Task: estimate the DFT (PBEsol) result for CaMg2PdPt [No. 63].
Answer: B_0 72 GPa

Q: What does B3LYP give for Ti2Pd2GeSi [No. 160]?
A: The B_0 is 141 GPa.

Q: What does PET-OMAD-S (machine-learned potential) give for Ti4C2SnP [P-6m2]?
A: The B_0 is 154 GPa.

Task: estimate the DFT (PBEsol) result for Cs3LaIn2S6 [No. 8].
Answer: B_0 42 GPa

Task: estimate the DFT (PBEsol) result for PbSn2Te3 [No. 164].
Answer: B_0 46 GPa

Q: What does MACE-MPA-0 (machine-learned potential) give for AgRhS2 [R-3m]?
A: The B_0 is 64 GPa.

Task: estimate the hybrid DFT (HSE06) result for MgCoSb [No. 216].
Answer: B_0 100 GPa

Task: estimate the PET-OMAD-S (machine-learned potential) result for W2IrCuAl2 [No. 22].
Answer: B_0 216 GPa